DFT results

r²SCAN run on ZnRu2Nb (Fm-3m) finished: E_form = -0.33 eV/atom